formula & symmetry & functional & ZrNH–TiNH mixing energy (P4/nmm endmembers as reference) [meV/atom] \\
\hline
ZrTiN$_{2}$H$_{2}$ & P4mm, tetragonal & GGA-PBEsol & 26.74 \\